Computed values

## KV5Se8 in Cm
r2SCAN+rVV10 results
remark: the magnetic order is undecided
site magnetic moment (max.): 1.82 μ_B
saturation magnetisation μ_0M_s: 0.08 T
lowest energy among non-FM spin configurations, referenced to FM: -2 meV per magnetic atom

## Pt5Mn3 in Cmmm
r2SCAN results
site magnetic moment (max.): 4.04 μ_B
saturation magnetisation μ_0M_s: 0.42 T
abs(P(EF)): 18 %
lowest energy among non-FM spin configurations, referenced to FM: -132 meV per magnetic atom

## CrGaNiO4 in P4_122
r2SCAN results
site magnetic moment (max.): 2.40 μ_B
saturation magnetisation μ_0M_s: 0.00 T
lowest energy among non-FM spin configurations, referenced to FM: -12 meV per magnetic atom

## Pd13Cr3 in Amm2
r2SCAN results
site magnetic moment (max.): 3.27 μ_B
saturation magnetisation μ_0M_s: 0.00 T
abs(P(EF)): 0.00 %
lowest energy among non-FM spin configurations, referenced to FM: -123 meV per magnetic atom

## NiCu16Y7O32 in P1
r2SCAN+U results
remark: the magnetic order is undecided
site magnetic moment (max.): 1.67 μ_B
saturation magnetisation μ_0M_s: 0.00 T

## MgNiMnO4 in P4122
r2SCAN+U results
site magnetic moment (max.): 2.61 μ_B
saturation magnetisation μ_0M_s: 0.16 T
lowest energy among non-FM spin configurations, referenced to FM: -18 meV per magnetic atom

## La2CuSe4O12 in P2_1/c
r2SCAN results
site magnetic moment (max.): 0.67 μ_B
saturation magnetisation μ_0M_s: 0.00 T
lowest energy among non-FM spin configurations, referenced to FM: -2 meV per magnetic atom

## Sr7LuZr8B16O48 in P1
r2SCAN0 results
remark: the magnetic order is undecided
site magnetic moment (max.): 0.43 μ_B
saturation magnetisation μ_0M_s: 0.01 T